First-principles data

DFT (r2SCAN) gives Au1 Ca1 Cu1 (C2/m) a ratio of absorption cross-section to particle volume for a small sphere suspended in water at wavelengths of 400 to 700 nm of 25 μm²/μm³ and a ratio of absorption cross-section to particle volume for a small sphere suspended in water at wavelengths of 700 to 1350 nm of 7.7 μm²/μm³.

DFT (r2SCAN) gives Er1 Pb1 Pd1 (P-62m) a ratio of absorption cross-section to particle volume for a small sphere suspended in water at wavelengths of 400 to 700 nm of 15 μm²/μm³ and a ratio of absorption cross-section to particle volume for a small sphere suspended in water at wavelengths of 700 to 1350 nm of 3.2 μm²/μm³.